Task: estimate the harmonic transition-state theory on rev-vdW-DF2 result for the reaction Ir(Me-amd)(CO)2* → Ir(CH3NC(CH3)NCH2)(CO)2* + H* on Ir(111) precovered with 23.6 B per nm² (1.61 nm² cell, Me-amd: N,N'-dimethylacetamidinate) (remark: this method missed its lab check on clean surfaces' barriers; the surface itself rearranges; the layer rearranges into a higher form than its reference, and a lower one may exist; the search may have missed a lower arrangement of the layer; the barrier may be too low, as DFT didn't follow the whole path).
Answer: log₁₀ of the forward rate constant k_f (s⁻¹) at 200 °C 3.6, log₁₀ of the forward rate constant k_f (s⁻¹) at 300 °C 5.0, log₁₀ of the forward rate constant k_f (s⁻¹) at 400 °C 6.1, log10 k_b (s⁻¹ per site, unit coverages) at 300 °C -13.9 and log10 of the reactive uptake coefficient per gas-surface collision at T = 300 °C 0.0

Task: estimate the PBEsol on HSE06 geometries result for a defect pair of a substitutional Mg impurity at the Si site and a substitutional Ga impurity at the Si site in 4H-SiC (4H polytype, charge -1, spin 1, on the hexagonal site of Si and the quasi-cubic site of Si, about C1 symmetry, nucleus: Ga with 4 C at 1.98 to 1.99 Å, part of the defect, 1.98 Å from the atom with the most spin) (remark: the ground state is unsure; the isotropic part lacks core polarization).
Answer: gallium-69 contact hyperfine constant -35.2 MHz and anisotropic part (A∥ − a_iso)/2 of the ⁶⁹Ga hyperfine interaction 1.57 MHz

Q: What does rev-vdW-DF2 on r²SCAN+rVV10 geometries give for the reaction Si-O + HCl → Si-Cl + H-O of one molecule with one Si-O bond in borophosphosilicate glass with three B and two P to 14 Si (modelled as Si28B6P4O75) (at one 1.62 Å bond picked for a low transition state, with the attacked Si bonded to 4 O, and the leaving O to 2 Si at an angle of 137° to the bond) (remark: not checked against measurements; the glass is a bond-switching model)?
A: The relative energy ΔE of the reactant complex (free gas + empty glass = 0) is -0.50 eV.

Q: What does r²SCAN+rVV10//rev-vdW-DF2 give for CN on C-precovered Mo(321) (9.0 C/nm²) (in-plane cell area 1.11 nm²) (remark: the same calculation in rev-vdW-DF2 missed its lab check on clean surfaces; the surface itself rearranges; the search may have missed a lower arrangement of the layer; may include a further rebuilding of the surface)?
A: The formation energy relative to CH4(g), NH3(g) and H2(g) is 1.06 eV and the E_ads − E_ads(clean surface), positive if weaker is 0.60 eV.

Task: estimate the optB88-vdW//rev-vdW-DF2 result for adsorbed NH2 on Ru(10-15) bearing 1.2 preadsorbed 2,4-dimethylpentadienyl (dmpd) groups per nm² (1.69 nm² cell, dmpd: 2,4-dimethylpentadienyl) (remark: the same calculation in rev-vdW-DF2 missed its lab check on clean surfaces; the clean surface's cell may differ in width).
Answer: E_ads − E_ads(clean surface), positive if weaker 0.16 eV

Task: estimate the RPBE//rev-vdW-DF2 result for atomic oxygen adsorbed on ZrAl3(110) (D0_23 structure, Al termination) (in-plane cell area 1.47 nm²) (remark: not checked against measurements; the surface itself rearranges).
Answer: E_f per adsorbate at 21.1 nm⁻² (average, referenced to O2(g)) -4.03 eV and E_f per adsorbate at 21.8 nm⁻² (average, referenced to O2(g)) -4.02 eV

Task: estimate the DD-PBE0 result for interstitial O in amorphous In-Ga-Zn oxide (In:Ga:Zn = 2:1:1) (at a site where it rests at charge 0 as a peroxide ion, with O bonded to Ga at 2.05 Å, In at 2.49 Å, In at 2.60 Å, and O bonded to In at 2.15 Å, In at 2.21 Å) (remark: a learned potential made the glass; not checked against measurements, and a related check on crystals missed; a single hole may be bound too weakly; one site in one model; includes a lasting rearrangement of the glass; a lower form of another sort isn't counted).
Answer: effective correlation energy U -1.52 eV

Q: What does LAK ΔSCF on r²SCAN geometries give for an added F atom (bonded to 5 Ti at 2.27 to 2.34 Å; in the electrode's outer plane) at F on N's site (in the electrode's outer plane) in a stack of (010)-oriented monoclinic HfO2 between two (001)-oriented TiN electrodes (remark: atoms' shifts narrowly missed their lab check; one small model of the interface; the stack has a lower, rebuilt form; the oxide's binding energies are probably too high)?
A: The F 1s CEBE (zero at E_F, scale calibrated to one measured line) is 686.43 eV.

Task: estimate the r²SCAN result for a substitutional Ca impurity at the B site in BN (F-43m) (remark: the spin is unsure).
Answer: unpaired electron number in the q = 0 state 1 and unpaired electron number in the q = -1 state 0.0

Q: What does RPBE//r²SCAN+rVV10 give for the reaction O-H* + ZnEt2 → O-ZnEt* + C2H6 (first ligand exchange) on GaAs(110) surface with every top-layer Ga capped by one OH and every top-layer As capped by one H (A = 1.35 nm² per surface cell) (remark: r2SCAN+rVV10 missed its lab check on barriers)?
A: The energy barrier measured from the adsorbed state is 0.88 eV, the relative energy of the transition state (zero = separated reactants) is 1.26 eV, the reverse activation energy from the adsorbed products is 1.79 eV and the E_a,overall incl. desorption (largest energy increase from any state to a later one) is 1.26 eV.

Q: What does r²SCAN+rVV10 on rescaled r²SCAN geometries give for an interstitial Br atom in ZrN (Fm-3m) (Br_N plus the kicked-out N atom, p_HBr = p_H2 = 1 bar, competing compounds not considered) (remark: not checked against measurements; the small cell strains the interstitial, raising its energy)?
A: The log10 of the equilibrium concentration of dissolved Br in atoms per host atom at 100 °C is -131.0, the log10 of the equilibrium concentration of dissolved Br in atoms per host atom at 400 °C is -74.8 and the log10 of the equilibrium concentration of dissolved Br in atoms per host atom at 800 °C is -48.7.

Task: estimate the r²SCAN result for a defect pair of P on the In site and a substitutional Be impurity at the In site in ZB InP (charge -1, Cs symmetry, local vibrational mode: the 9th highest of 13 found about its light atoms, in a phonon gap) (remark: its lab check passed, but had no case like this; further local modes may be missing; the cell may be too small).
Answer: harmonic frequency ω 257 cm-1